DFT results

Li2FeV(PO4)2(OH)2 (space group P-1) / r2SCAN+U / Bader volume averaged over Li sites 3.1 Å^3 / Bader volume averaged over Fe sites 7.5 Å^3 / Bader volume averaged over V sites 7.8 Å^3 / Bader volume averaged over H sites 1.7 Å^3 / Bader volume averaged over P sites 2.7 Å^3 / Bader volume averaged over O sites 14.5 Å^3